crystal & space group & case & theory & remark & energy difference ΔE with respect to the unstrained lattice [meV per atom] \\
\hline
Ba2LaTaO6 & R-3 & +2.4% uniaxial strain along [1-100] & r2SCAN & doubtful: a reported test of magnetic order or of stability may not show what is said of it & 2.437 \\